Simulation summary

1. Mn2Ge (space group No. 139), (001) facet, 12.3-Å-thick slab: LDA WF 4.5 eV